Calculated properties

[r2SCAN] NiRhIr4 [P4/mmm]: interband ε2 (3 eV) = 16, interband ε2 (5 eV) = 5.2
[r2SCAN] VSnSb [Fmmm] (remark: metallic, and in good metals electrons carry most of the heat): bulk over shear modulus = 1.29, longitudinal sound speed = 4.55 km/s, transverse sound speed = 2.81 km/s, mean sound speed = 3.10 km/s, Debye temperature = 336 K, minimum lattice thermal conductivity = 0.75 W/(m K)
[r2SCAN] Mg2Ni3Sn [P63/mmc]: bulk modulus = 118 GPa
[r2SCAN] Cr2MnFe [Pmmm]: absorption of a small sphere in water (400 to 700 nm) = 7.2 μm²/μm³, absorption of a small sphere in water (700 to 1350 nm) = 3.6 μm²/μm³
[r2SCAN+rVV10] SnCd2As4 [Pnma]: elastic constant (C11) = 68.3 GPa, elastic constant (C12) = 24.1 GPa, elastic constant (C13) = 34.4 GPa, elastic constant (C22) = 98.6 GPa, elastic constant (C23) = 41.5 GPa, elastic constant (C33) = 79.9 GPa
[r2SCAN] ZrVNi [Imma]: quadrupole coupling size (V) = 2.77 MHz, highest NQR line (V) = 0.533 MHz, field gradient Vzz (Ni) = -2.38 ×10²¹ V/m², field gradient's asymmetry (Ni) = 0.85, quadrupole coupling size (Ni) = 9.32 MHz, highest NQR line (Ni) = 5.19 MHz
[r2SCAN] Fe3Rh2 [R-3m]: volume = 13.1 Å³/atom
[r2SCAN+U] UNaF5 [P21/c]: theoretical band gap = 2.19 eV
[HSE06] Cs2H4TeO6 [C2/c]: theoretical least direct gap = 4.79 eV, theoretical band gap with spin-orbit coupling = 4.79 eV, theoretical least direct gap with spin-orbit coupling = 4.79 eV
[r2SCAN] La2ScSbO7 [Imma]: hole mass (along a) = 0.62 m_e, hole mass (along b) = 2.8 m_e, hole mass (along c) = 4.0 m_e
[r2SCAN shifted to the HSE06 gap] SnCaLi2F8 [I-4]: refractive index at 589 nm (across c) = 1.47, refractive index at 589 nm (along c) = 1.48
[HSE06] sanguite (KCuCl3) [P21/c]: theoretical least direct gap = 2.99 eV
[r2SCAN+rVV10] CeSbTe [Pnma], 121Sb Mössbauer spectroscopy: isomer shift against InSb (Sb) = -1.03 mm/s, quadrupole coupling (Sb) = 18.80 mm/s, field gradient Vzz (Sb) = -42.9 ×10²¹ V/m², field gradient's asymmetry (Sb) = 0.01
[r2SCAN+rVV10] KF·4H2O [P21/c]: electrons per atom (filled shells, K 3p) = 6.0, band centre from the valence band top (filled shells, K 3p) = -9.74 eV, electrons per atom (filled shells, O 2p) = 5.1, band centre from the valence band top (filled shells, O 2p) = -2.37 eV, electrons per atom (filled shells, H 1s) = 0.4, band centre from the valence band top (filled shells, H 1s) = -5.66 eV
[r2SCAN+U] MnSbO6P [Pbcn]: volume = 10.7 Å³/atom
[r2SCAN] W3Ta4 [Cm] (remark: metallic, and in good metals electrons carry most of the heat): bulk over shear modulus = 2.87, longitudinal sound speed = 4.50 km/s, transverse sound speed = 2.19 km/s, mean sound speed = 2.46 km/s, Debye temperature = 285 K, minimum lattice thermal conductivity = 0.75 W/(m K)
[r2SCAN] Sr3Cu2Fe2O5Se2 [I4/mmm]: electron effective mass = 21.00 m_e
[r2SCAN+U+rVV10] WTl3Br6 [P21/c]: volume = 32.4 Å³/atom
[r2SCAN+rVV10 shifted to the HSE06 gap] AlGaZnTe4 [I-4]: refractive index at 589 nm (across c) = 3.18, refractive index at 589 nm (along c) = 3.16
[HSE06] CeZnF6 [R-3]: theoretical band gap = 4.54 eV
[r2SCAN shifted to the HSE06 gap] Y2H4Se [R-3m]: refractive index at 589 nm (across c) = 3.06, refractive index at 589 nm (along c) = 2.72
[r2SCAN] InAuCu2S4 [I-42m]: resistivity times mean free path along worst axis = 18.8 ×10⁻¹⁶ Ω m²
[r2SCAN] IrFe4MnSi2 [P-4m2]: interband ε2 (3 eV) = 12, interband ε2 (5 eV) = 8.8
[r2SCAN] MgIn2TiO6 [R3]: distance to the next valence band = 0.00 eV